Simulation summary

Task: estimate the PBE result for LiAgCl₂ (R-3m) (-3% [0001] uniaxial strain).
Answer: CBM effective mass 0.39 m₀

Task: estimate the PBE+D3+U result for SnZnO₂ (P4mm) (external pressure of 2 GPa).
Answer: CBM effective mass 0.46 m₀